We ran PET-OMat-S (machine-learned potential) on ZrTiS₄ (space group P4̄m2, #115) (under 8 GPa) and found that its average volume per atom is 18.2 Å3/atom.